With r²SCAN, we obtain for YAg<sub>6</sub>Zn<sub>6</sub> (space group Immm) a zz component of the Y electric-field-gradient tensor in its principal axis system of -1.88 ×10²¹ V/m² and an asymmetry parameter of the electric field gradient at Y of 0.06.
With r²SCAN, we obtain for BaYMgNbO<sub>6</sub> (space group P1) a zz component of the Mg electric-field-gradient tensor in its principal axis system of -0.68 ×10²¹ V/m², an asymmetry parameter of the electric field gradient at Mg of 0.19, a modulus of the magnesium nuclear quadrupole coupling e²Qq/h of 3.28 MHz, a highest ν<sub>NQR</sub>(Mg) of 0.978 MHz, a zz component of the Nb electric-field-gradient tensor in its principal axis system of 1.88 ×10²¹ V/m² and an asymmetry parameter of the electric field gradient at Nb of 0.62.